First-principles data

formula, space group, method, long-wavelength limit of the optical refractive index n∞, ε∞, 589 nm refractive index, long-wavelength birefringence, birefringence at 589 nm, Vd
CaCo2P2O8, P-1, r2SCAN+U shifted to the HSE06 gap, 1.66, 2.76, 1.68, 0.035, 0.037, 56